Relaxed structures from a DFT study of N on O's site next to Si on Hf's site in HfZrO4 (Pc); polar orthorhombic phase, Hf and Zr in alternate (001) planes, at a 4-fold site of O

They can include metastable forms, forms that only their symmetry keeps from distorting, and reference structures, such as a clean host or a free molecule. Many lattices were held, and may come from another functional. Learned potentials proposed many of the starting structures, and made any amorphous part.

A supercell with the defect (15 Hf, 1 N, 63 O, 1 Si and 16 Zr atoms, charge -1), relaxed in r2SCAN:
96
Lattice="10.5309 0 -0.0159 -0.0154 5.0511 10.1562 5.2654 -10.1022 -0.008" pbc="T T T"
Hf 5.43 -8.919 0.007
Hf 10.752 -8.915 0.033
Hf 8.065 -6.272 0.04
Hf 5.425 -3.889 -0.002
Hf 10.719 -3.868 -0.011
Hf 2.813 -1.192 0.034
Hf 8.058 -1.194 0.007
O 11.957 -5.257 1.186
O 6.693 -5.213 1.245
O 4.03 -4.879 1.199
O 9.326 -4.85 1.258
O 1.429 -0.182 1.253
O 6.743 -0.16 1.291
O 4.081 0.18 1.269
O 9.342 0.188 1.295
O 5.994 -7.897 1.743
O 13.852 -7.234 1.7
O 11.238 -2.844 1.731
O 8.592 -7.223 1.813
O 5.958 -2.863 1.773
O 3.33 -2.163 1.832
O 8.594 -2.189 1.787
O 11.252 -7.946 1.865
Zr 10.39 -6.207 2.515
Zr 7.734 -3.887 2.532
Zr 10.373 -1.218 2.548
Zr 2.442 1.192 2.529
Zr 5.042 -6.227 2.59
Zr 13.026 -3.932 2.558
Zr 5.114 -1.193 2.551
Zr 7.816 1.235 2.569
O 11.624 -5.074 3.638
O 4.008 -4.686 3.717
O 6.52 -5.28 3.818
O 9.081 -4.881 3.815
O 1.191 -0.171 3.807
O 6.483 -0.111 3.816
O 9.069 0.141 3.847
O 3.832 0.195 3.801
O 15.106 -7.389 4.136
O 9.812 -7.239 4.349
O 7.138 -2.843 4.32
O 12.424 -2.818 4.333
O 9.78 -2.207 4.357
O 4.575 -2.109 4.422
O 1.942 2.156 4.387
O 12.423 -7.768 4.503
Hf 5.385 -3.92 5.048
Hf 10.719 -3.925 5.042
Hf 5.353 1.125 5.015
Hf 8.051 -6.228 5.053
Hf 2.783 -1.176 5.066
Hf 8.052 -1.207 5.088
Hf 10.668 1.191 5.051
Si 12.506 -6.869 5.868
N 11.908 -5.353 6.255
O 6.666 -5.249 6.326
O 9.24 -4.798 6.336
O 6.663 -0.158 6.34
O 11.95 -0.2 6.327
O 4.047 0.233 6.331
O 14.65 -4.765 6.435
O 9.327 0.172 6.368
O 6.077 2.289 6.755
O 8.526 2.813 6.814
O 11.218 -2.925 6.874
O 5.984 -2.844 6.867
O 3.292 -2.145 6.884
O 8.576 -2.144 6.916
O 0.66 2.197 6.86
O 3.348 2.888 6.885
Zr 13.011 -3.932 7.539
Zr 15.613 -6.185 7.574
Zr 10.275 -6.109 7.634
Zr 7.689 -3.858 7.599
Zr 5.068 -1.204 7.581
Zr 10.4 -1.236 7.61
Zr 2.438 1.2 7.593
Zr 7.781 1.024 7.704
O 3.841 0.203 8.85
O 6.444 -5.228 8.879
O 11.726 -5.239 8.914
O 9.087 -4.851 8.906
O 14.336 -4.896 8.922
O 6.469 -0.208 8.884
O 11.735 -0.16 8.851
O 9.117 0.12 8.927
O 7.165 -2.871 9.435
O 12.415 -2.847 9.398
O 4.532 -2.203 9.385
O 1.891 2.212 9.411
O 7.152 2.174 9.397
O 9.75 2.813 9.364
O 4.526 2.853 9.433
O 9.811 -2.205 9.469
Hf 13.323 -1.165 10.081

A supercell with the defect (15 Hf, 1 N, 63 O, 1 Si and 16 Zr atoms, charge -1), relaxed in HSE06:
96
Lattice="10.5309 0 -0.0159 -0.0154 5.0511 10.1562 5.2654 -10.1022 -0.008" pbc="T T T"
Hf 5.432 -8.912 0.017
Hf 10.757 -8.905 0.045
Hf 8.066 -6.279 0.047
Hf 5.425 -3.882 0.005
Hf 10.72 -3.859 -0.001
Hf 2.816 -1.198 0.045
Hf 8.056 -1.2 0.015
O 6.71 -5.199 1.247
O 11.973 -5.241 1.193
O 4.045 -4.892 1.203
O 9.339 -4.86 1.263
O 1.448 -0.166 1.257
O 6.763 -0.143 1.296
O 4.1 0.167 1.275
O 9.359 0.181 1.304
O 6.016 -7.88 1.727
O 13.866 -7.248 1.691
O 11.251 -2.826 1.72
O 8.611 -7.24 1.797
O 5.971 -2.846 1.761
O 3.344 -2.178 1.821
O 8.607 -2.203 1.775
O 11.269 -7.925 1.857
Zr 10.386 -6.203 2.524
Zr 7.731 -3.882 2.539
Zr 2.444 1.195 2.539
Zr 5.045 -6.233 2.594
Zr 13.028 -3.929 2.569
Zr 5.113 -1.197 2.562
Zr 10.37 -1.22 2.555
Zr 7.817 1.239 2.579
O 11.608 -5.055 3.635
O 4.005 -4.698 3.716
O 6.509 -5.271 3.82
O 9.066 -4.892 3.815
O 1.178 -0.161 3.806
O 6.463 -0.094 3.814
O 9.052 0.125 3.849
O 3.82 0.186 3.807
O 15.102 -7.419 4.106
O 9.804 -7.245 4.336
O 7.129 -2.832 4.302
O 12.42 -2.81 4.323
O 9.773 -2.217 4.342
O 4.565 -2.119 4.406
O 1.935 2.167 4.37
O 12.412 -7.758 4.506
Hf 5.346 1.129 5.023
Hf 8.047 -6.23 5.059
Hf 5.379 -3.919 5.053
Hf 10.718 -3.92 5.052
Hf 2.783 -1.183 5.079
Hf 8.051 -1.215 5.097
Hf 10.669 1.193 5.057
Si 12.499 -6.867 5.875
N 11.907 -5.349 6.266
O 6.671 -5.237 6.33
O 9.245 -4.805 6.341
O 11.962 -0.186 6.333
O 6.675 -0.149 6.344
O 4.059 0.219 6.338
O 14.658 -4.767 6.449
O 9.336 0.164 6.375
O 0.667 2.215 6.846
O 6.074 2.296 6.756
O 8.522 2.806 6.808
O 11.232 -2.907 6.863
O 5.996 -2.827 6.851
O 3.304 -2.159 6.875
O 8.59 -2.16 6.902
O 3.355 2.876 6.873
Zr 13.008 -3.931 7.549
Zr 15.609 -6.184 7.584
Zr 10.27 -6.108 7.64
Zr 7.686 -3.856 7.604
Zr 5.069 -1.209 7.59
Zr 10.396 -1.235 7.618
Zr 2.437 1.205 7.603
Zr 7.776 1.028 7.71
O 6.424 -5.21 8.877
O 11.707 -5.224 8.918
O 9.067 -4.869 8.904
O 14.318 -4.908 8.926
O 6.453 -0.191 8.882
O 11.719 -0.147 8.854
O 9.099 0.108 8.927
O 3.823 0.19 8.851
O 7.159 -2.857 9.415
O 12.411 -2.836 9.386
O 4.527 -2.212 9.373
O 1.884 2.224 9.397
O 7.147 2.183 9.386
O 4.519 2.843 9.42
O 9.745 2.804 9.351
O 9.806 -2.215 9.453
Hf 13.323 -1.167 10.092

A supercell with the defect (15 Hf, 1 N, 63 O, 1 Si and 16 Zr atoms, charge -1), relaxed in PBEsol:
96
Lattice="10.5309 0 -0.0159 -0.0154 5.0511 10.1562 5.2654 -10.1022 -0.008" pbc="T T T"
Hf 5.43 -8.918 0.006
Hf 10.752 -8.915 0.03
Hf 8.066 -6.274 0.039
Hf 5.426 -3.888 -0.004
Hf 10.719 -3.867 -0.012
Hf 2.815 -1.192 0.033
Hf 8.058 -1.197 0.004
O 11.956 -5.257 1.193
O 4.028 -4.88 1.203
O 6.692 -5.214 1.253
O 9.325 -4.85 1.264
O 1.425 -0.183 1.259
O 6.742 -0.159 1.295
O 4.079 0.179 1.275
O 9.34 0.189 1.3
O 5.999 -7.894 1.741
O 13.856 -7.236 1.698
O 11.242 -2.843 1.73
O 8.598 -7.227 1.811
O 5.963 -2.86 1.77
O 3.334 -2.168 1.828
O 8.596 -2.191 1.786
O 11.256 -7.942 1.86
Zr 10.388 -6.206 2.514
Zr 7.732 -3.887 2.531
Zr 5.112 -1.192 2.548
Zr 10.37 -1.215 2.544
Zr 2.437 1.19 2.526
Zr 5.041 -6.222 2.587
Zr 13.022 -3.934 2.554
Zr 7.814 1.231 2.564
O 11.627 -5.078 3.642
O 4.009 -4.684 3.715
O 6.521 -5.279 3.821
O 9.081 -4.88 3.817
O 1.19 -0.171 3.809
O 6.484 -0.116 3.816
O 9.069 0.144 3.847
O 3.831 0.195 3.801
O 15.109 -7.383 4.131
O 9.815 -7.235 4.346
O 7.14 -2.847 4.316
O 12.423 -2.82 4.326
O 9.78 -2.202 4.351
O 4.576 -2.107 4.416
O 1.944 2.153 4.381
O 12.425 -7.785 4.496
Hf 5.388 -3.92 5.046
Hf 10.719 -3.923 5.039
Hf 5.352 1.121 5.013
Hf 10.669 1.193 5.048
Hf 8.053 -6.23 5.052
Hf 2.784 -1.176 5.063
Hf 8.052 -1.208 5.084
Si 12.506 -6.869 5.866
N 11.902 -5.345 6.261
O 6.664 -5.248 6.332
O 9.237 -4.794 6.341
O 6.657 -0.16 6.345
O 11.948 -0.2 6.333
O 4.043 0.232 6.336
O 14.648 -4.766 6.441
O 9.325 0.173 6.373
O 6.071 2.285 6.758
O 8.531 2.809 6.825
O 11.222 -2.92 6.871
O 5.985 -2.842 6.866
O 3.295 -2.149 6.88
O 8.578 -2.146 6.913
O 0.664 2.202 6.857
O 3.35 2.887 6.885
Zr 13.008 -3.931 7.54
Zr 15.611 -6.181 7.578
Zr 10.269 -6.104 7.631
Zr 7.684 -3.858 7.598
Zr 5.061 -1.201 7.579
Zr 10.396 -1.233 7.607
Zr 2.432 1.199 7.592
Zr 7.775 1.017 7.7
O 6.444 -5.227 8.882
O 11.726 -5.241 8.914
O 14.335 -4.893 8.925
O 9.086 -4.849 8.908
O 6.466 -0.211 8.887
O 11.733 -0.161 8.855
O 9.116 0.122 8.929
O 3.838 0.204 8.851
O 7.166 -2.874 9.43
O 12.417 -2.851 9.392
O 4.531 -2.199 9.38
O 1.891 2.209 9.407
O 7.155 2.168 9.393
O 9.754 2.82 9.364
O 4.527 2.856 9.428
O 9.812 -2.202 9.462
Hf 13.324 -1.165 10.079

A supercell with the defect (15 Hf, 1 N, 63 O, 1 Si and 16 Zr atoms, charge -1), relaxed in RPBE:
96
Lattice="10.5309 0 -0.0159 -0.0154 5.0511 10.1562 5.2654 -10.1022 -0.008" pbc="T T T"
Hf 5.43 -8.926 -0.005
Hf 10.747 -8.921 0.014
Hf 8.067 -6.269 0.031
Hf 5.423 -3.896 -0.008
Hf 2.814 -1.191 0.02
Hf 8.062 -1.199 -0.007
O 11.941 -5.276 1.185
O 6.674 -5.233 1.247
O 4.013 -4.872 1.201
O 1.407 -0.202 1.249
O 9.311 -4.838 1.253
O 6.714 -0.184 1.28
O 4.058 0.192 1.263
O 9.319 0.193 1.28
O 13.838 -7.227 1.73
O 5.969 -7.92 1.774
O 8.577 -7.209 1.834
O 5.946 -2.878 1.792
O 11.226 -2.862 1.753
O 3.318 -2.156 1.847
O 8.58 -2.177 1.808
O 11.231 -7.964 1.877
Zr 10.393 -6.204 2.505
Zr 7.728 -3.893 2.522
Zr 13.023 -3.943 2.548
Zr 5.105 -1.194 2.537
Zr 10.371 -1.214 2.535
Zr 2.437 1.186 2.513
Zr 7.798 1.215 2.538
Zr 5.033 -6.229 2.596
O 11.655 -5.111 3.647
O 4.005 -4.677 3.715
O 6.533 -5.287 3.808
O 9.099 -4.864 3.804
O 1.202 -0.183 3.798
O 6.5 -0.131 3.804
O 3.841 0.205 3.786
O 9.083 0.176 3.831
O 15.126 -7.312 4.208
O 7.159 -2.863 4.338
O 12.441 -2.839 4.344
O 9.832 -7.219 4.361
O 9.802 -2.179 4.372
O 4.595 -2.091 4.437
O 1.962 2.137 4.398
O 12.448 -7.785 4.496
Hf 8.058 -6.228 5.042
Hf 5.387 -3.921 5.041
Hf 10.728 -3.929 5.027
Hf 5.359 1.123 5.001
Hf 10.668 1.206 5.04
Hf 2.781 -1.172 5.054
Hf 8.058 -1.201 5.071
Si 12.514 -6.869 5.861
N 11.902 -5.352 6.248
O 6.658 -5.26 6.323
O 9.233 -4.785 6.328
O 6.645 -0.173 6.334
O 11.935 -0.211 6.323
O 4.034 0.247 6.325
O 14.627 -4.777 6.41
O 9.314 0.186 6.358
O 6.074 2.28 6.764
O 8.528 2.819 6.838
O 5.967 -2.865 6.897
O 11.206 -2.938 6.894
O 3.28 -2.137 6.901
O 8.56 -2.128 6.934
O 0.656 2.184 6.884
O 3.342 2.898 6.902
Zr 13.011 -3.94 7.526
Zr 15.613 -6.181 7.559
Zr 10.278 -6.104 7.617
Zr 7.691 -3.86 7.591
Zr 5.062 -1.201 7.569
Zr 10.398 -1.23 7.594
Zr 2.437 1.195 7.582
Zr 7.774 1.014 7.689
O 11.75 -0.182 8.843
O 3.855 0.216 8.843
O 6.464 -5.25 8.871
O 11.744 -5.259 8.896
O 14.353 -4.881 8.905
O 9.106 -4.832 8.896
O 6.48 -0.231 8.877
O 9.132 0.138 8.915
O 12.438 -2.878 9.418
O 4.549 -2.184 9.4
O 7.168 2.148 9.408
O 1.911 2.185 9.426
O 9.772 2.837 9.38
O 4.546 2.871 9.442
O 7.186 -2.898 9.458
O 9.829 -2.183 9.478
Hf 13.326 -1.17 10.074
Hf 10.706 1.18 10.135
